Calculated properties

Within r²SCAN+rVV10, the reaction O-Si(OEt)3* + OH → O-Si(OEt)2(OCHMe)* + H2O (hydrogen abstraction by a radical; following O-H* + Si(OEt)4 → O-Si(OEt)3* + EtOH; the grafted Si is bonded to one O of the surface) on α-cristobalite SiO2(101) slab with 4.9 single Si–OH groups per square nanometer of surface (1.63 nm² cell) is found to have a vacuum-referenced highest occupied level of the unreacted slab of -7.14 eV, an energy of the slab's lowest unoccupied state relative to the vacuum level before reaction of -1.09 eV, a highest occupied level of the slab relative to the vacuum level after the reaction and removal of any gaseous product of -4.24 eV and an E_LUMO − E_vac of the slab after reaction, with any gaseous byproduct removed of -1.34 eV.